compound	space group	theory	density of states at the Fermi level [per eV per atom]
Sr2Pd12Ga7	P-6, No. 174	r²SCAN	0.33
Er5Au2Bi	I4/mcm, No. 140	r²SCAN	0.78
GdFe2Ge2	I4/mmm	r²SCAN	0.34
Ti6MnIn2	P-62m, No. 189	r²SCAN	0.34
Sr2Pd3Zn2	C2/m	r²SCAN	0.40
Sc2NiIr3Si4	P-4m2, No. 115	r²SCAN	0.38
Fe4Rh5	I4/mmm, No. 139	r²SCAN	0.81
NdPdP	P63/mmc	r²SCAN	0.30